{"formula": "α-quartz SiO2", "case": "Si-site Re (Re(Si)), net spin 2 μB at charge +1 and 1 μB at charge 0", "xc": "HSE06", "mass-weighted displacement ΔQ between charge states +1 and 0 [amu^½ Å]": 3.94, "maximum ionic displacement between the +1 and 0 charge states [Å]": 0.43}
{"formula": "beta-Si3N4", "sg": "P6_3/m", "case": "Si-site Pt (Pt(Si)), net spin 1 μB at charge +1 and 0 μB at charge 0", "xc": "HSE06", "mass-weighted displacement ΔQ between charge states +1 and 0 [amu^½ Å]": 1.50, "maximum ionic displacement between the +1 and 0 charge states [Å]": 0.09}